{"compound": "a-C95B5 (ρ = 3.090 g/cm³)", "method": "r2SCAN+rVV10", "remark": "a learned potential made the glass", "modulus of elasticity in tension [GPa]": 688, "mean coordination": 3.73, "average bond length d_avg [Å]": 1.535, "per-atom formation energy [eV per atom]": 0.578, "pressure (−Tr(σ)/3) [GPa]": 7.0}
{"compound": "a-B35Si65 (ρ = 2.470 g/cm³)", "method": "r2SCAN+rVV10", "remark": "a learned potential made the glass", "modulus of elasticity in tension [GPa]": 157, "mean coordination": 4.65, "average bond length d_avg [Å]": 2.123, "per-atom formation energy [eV per atom]": 0.292, "pressure (−Tr(σ)/3) [GPa]": 0.55}
{"compound": "amorphous Bi50Zr50 oxide", "method": "r2SCAN+rVV10", "remark": "a learned potential made the glass", "modulus of elasticity in tension [GPa]": 79.4, "mean coordination of the cations": 5.80, "average bond length d_avg [Å]": 2.197, "per-atom formation energy [eV per atom]": -2.57}
{"compound": "a-Si0.35B0.11C0.46H0.08 (ρ = 2.698 g/cm³)", "method": "r2SCAN+rVV10", "remark": "a learned potential made the glass", "modulus of elasticity in tension [GPa]": 289, "average bond length d_avg [Å]": 1.867, "per-atom formation energy [eV per atom]": 0.113, "pressure (−Tr(σ)/3) [GPa]": -3.9}
{"compound": "a-B35C55Si10 (ρ = 2.907 g/cm³)", "method": "r2SCAN+rVV10", "remark": "a learned potential made the glass", "modulus of elasticity in tension [GPa]": 401, "average bond length d_avg [Å]": 1.667, "per-atom formation energy [eV per atom]": 0.391, "pressure (−Tr(σ)/3) [GPa]": 10}
{"compound": "a-B55C28N17 (ρ = 2.530 g/cm³)", "method": "r2SCAN+rVV10", "remark": "a learned potential made the glass", "modulus of elasticity in tension [GPa]": 324, "mean coordination": 3.72, "average bond length d_avg [Å]": 1.582, "per-atom formation energy [eV per atom]": -0.114, "pressure (−Tr(σ)/3) [GPa]": 2.1}
{"compound": "a-C67N8Si25 (ρ = 2.118 g/cm³)", "method": "r2SCAN+rVV10", "remark": "a learned potential made the glass", "modulus of elasticity in tension [GPa]": 162, "mean coordination": 3.24, "average bond length d_avg [Å]": 1.683, "per-atom formation energy [eV per atom]": 0.363, "pressure (−Tr(σ)/3) [GPa]": -3.1}
{"compound": "a-H50C27Si17O6 (ρ = 2.084 g/cm³)", "method": "r2SCAN+rVV10", "remark": "a learned potential made the glass", "modulus of elasticity in tension [GPa]": 106, "average bond length d_avg [Å]": 1.790, "per-atom formation energy [eV per atom]": -0.322, "pressure (−Tr(σ)/3) [GPa]": 8.7}